Calculated properties

Task: estimate the HSE06 result for a silicon antisite on the carbon site complexed with interstitial oxygen (Si_C–Oᵢ) in 4H-SiC (most favourable atomic arrangement for each defect charge) (remark: not checked against measurements).
Answer: lowest principal value of the elastic dipole (positive if it expands the crystal) (charge -2, Fermi level at the valence band top) 29.7 eV, middle principal value of the elastic dipole (positive if it expands the crystal) (charge -2, Fermi level at the valence band top) 30.4 eV and highest principal value of the elastic dipole (positive if it expands the crystal) (charge -2, Fermi level at the valence band top) 45.1 eV

Q: What does HSE06 give for a lanthanum dopant on a hafnium site complexed with interstitial hydrogen (La_Hf–Hᵢ) in HfO₂ (Pca2₁) (most favourable atomic arrangement for each defect charge) (remark: not checked against measurements)?
A: The lowest principal value of the elastic dipole (positive if it expands the crystal) (charge 0) is 17.9 eV, the middle principal value of the elastic dipole (positive if it expands the crystal) (charge 0) is 21.5 eV and the highest principal value of the elastic dipole (positive if it expands the crystal) (charge 0) is 23.2 eV.